First-principles data

Q: What does DFT (r2SCAN) give for Rh4Sc2ZnZr (R-3m, #166)?
A: The electronic DOS at the Fermi energy is 0.26 per eV per atom.

Task: estimate the hybrid DFT (HSE06) result for Ag(C4H4N2)(NO2) (C2/c, #15).
Answer: computed minimum vertical gap between the valence and conduction bands 2.89 eV and computed band-gap energy (incl. SOC) 2.88 eV

Task: estimate the DFT (r2SCAN) result for CGe2Sc2Ti2 (I4/mmm, #139).
Answer: volume-specific absorption cross-section σ_abs/V of a small sphere in H₂O (400–700 nm) 13 μm²/μm³ and volume-specific absorption cross-section σ_abs/V of a small sphere in H₂O (700–1350 nm) 4.8 μm²/μm³

Q: What does DFT (r2SCAN) give for Al3La2Pt4Si (P-4m2, #115)?
A: The plasma frequency ωp is 4.20 eV, the rms Fermi velocity ⟨v_F²⟩^(1/2) is 4.97 ×10⁵ m/s, the interconnect figure of merit ρλ is 14.5 ×10⁻¹⁶ Ω m², the lowest free-carrier plasma energy is 2.10 eV, the largest principal value of ωp is 4.92 eV and the figure of merit ρλ along the optimal transport axis is 10.7 ×10⁻¹⁶ Ω m².